DFT results

| Crystal | Case | Theory | Remark | Electric quadrupole coupling constant C_Q of the O-17 nucleus [MHz] | Quadrupole asymmetry parameter η |
|---|---|---|---|---|---|
| low-density non-crystalline InGaZnO4 (mass density 4.75 g/cm³) | O atom (bonded to 2 In and 1 Ga; 2.60 Å from the defect) at interstitial H (charge -1; as a hydroxyl; nearest metals In at 2.6 Å, Zn at 2.7 Å, In at 2.7 Å, Ga at 3.0 Å and Ga at 3.1 Å) | r²SCAN | such values missed their lab check; a learned potential made the glass; metals trap two of the electrons, and in HSE06 such forms are almost never as stable as charge +1 | 5.69 | 0.23 |